First-principles data

Compound  Space group  System  Method  Remark  Defect formation enthalpy ΔHf [eV]
monoclinic PtGeS2Se  C2/m  neutral Ge_Se defect, 30-atom cell, from the pure elements  r2SCAN+rVV10+SOC  doubtful: it includes the strain energy of another functional's geometry  1.70
cubic Ir2ZnGa intermetallic  Fm-3m  neutral V_Ga defect, 32-atom cell, from the pure elements  DFT (PBEsol)  doubtful  3.54
triclinic Nb5Mo5Si6 (niobium molybdenum silicide)  P1  neutral V_Si defect (site 4 of 5), 32-atom cell, from the pure elements  PET-OMAD-S (machine-learned potential)  -  3.83
rhombohedral Sc3Ge2 (scandium germanide)  R-3  neutral V_Sc defect (13-fold site), 30-atom cell, Sc-rich  r2SCAN+rVV10  -  2.52
SrZn4Si3  P4/mmm  neutral Zn vacancy, 32-atom cell, from the pure elements  MACE-MPA-0 (machine-learned potential)  -  0.46
rhombohedral Zn2RbBO3Br2  R32  neutral V_Br defect, 36-atom cell, from the pure elements  r2SCAN+D3(BJ)-ATM  doubtful: it includes the strain energy of another functional's geometry  4.08
pseudo-hollandite Cr5TlSe8  -  neutral Tl_i defect, 28-atom cell, from the pure elements  MACE-MPA-0 (machine-learned potential)  -  0.76
tetragonal RhCu2In intermetallic  I-4m2  neutral In_Rh defect, 32-atom cell, from the pure elements  DFT (r2SCAN)  -  1.59
orthorhombic Ba3SiO  Imma  neutral V_Ba defect (site 1 of 2), 30-atom cell, from the pure elements  DFT (PBEsol)  -  1.91
hexagonal K2NaBi intermetallic  P63/mmc  neutral V_Bi defect, 32-atom cell, from the pure elements  DFT (r2SCAN)  -  3.26
triclinic SrGe2O5  P-1  neutral V_Ge defect (site 3 of 3), 48-atom cell, from the pure elements  DFT (r2SCAN)  -  9.12
Cd6S5Se  C222  neutral Se-on-S antisite (site 2 of 3), 24-atom cell, from the pure elements  optB86b-vdW  doubtful: it includes the strain energy of another functional's geometry  0.33
La2Cu4Zn3Ga  P-4m2  neutral Zn vacancy (4-fold site), 30-atom cell, from the pure elements  DFT (r2SCAN)  -  1.04
MgPtPdAu  Pmmm  neutral Pd-on-Pt antisite, 32-atom cell, from the pure elements  hybrid DFT (HSE06)  doubtful: it includes the strain energy of another functional's geometry  -0.09
tetragonal LaCuAuGe2 (lanthanum copper gold germanide)  I-4m2  neutral La_i defect, 25-atom cell, from the pure elements  DFT (r2SCAN)  -  3.61
cubic OsBaO3  -  neutral V_Os defect, 35-atom cell, from the pure elements  DFT (r2SCAN)  doubtful  -1.53
tetragonal Ta2Ru3Co3 intermetallic  P4mm  neutral V_Ru defect (next to 4 Co, 4 Ru and 4 Ta), 32-atom cell, from the pure elements  AM05  doubtful: it includes the strain energy of another functional's geometry  2.64
monoclinic Sc4BBrCl4  C2/m  neutral V_Sc defect (next to 1 B and 5 Cl), 30-atom cell, from the pure elements  DFT (r2SCAN)  -  1.73
tetragonal TaIr2Cu intermetallic  I4/mmm  neutral Ta_Cu defect, 32-atom cell, from the pure elements  DFT (PBEsol)  -  -0.72
monoclinic LaInO3 (lanthanum indium oxide)  P21/m  neutral V_La defect, 30-atom cell, from the pure elements  MACE-MPA-0 (machine-learned potential)  -  12.10
tetragonal Sc2InN3 (scandium indium nitride)  P4/mmm  neutral V_N defect (next to 4 In and 2 Sc), 48-atom cell, from the pure elements  DFT (r2SCAN)  -  2.02
ordered W0.5Mo0.5STe  -  neutral V_S defect (next to 2 Mo and 1 W) in a sheet, 36-atom cell, from the pure elements  DFT (LDA)  doubtful: it includes the strain energy of another functional's geometry  3.95
orthorhombic La4Zn3Bi8 intermetallic  Fmm2  neutral Zn_Bi defect (site 2 of 3), 30-atom cell, from the pure elements  DFT (LDA)  doubtful: it includes the strain energy of another functional's geometry  1.44
orthorhombic MgPd6Zn5 intermetallic  Cmmm  neutral Mg_Zn defect (site 3 of 3), 36-atom cell, from the pure elements  r2SCAN+SOC  doubtful: it includes the strain energy of another functional's geometry  -0.27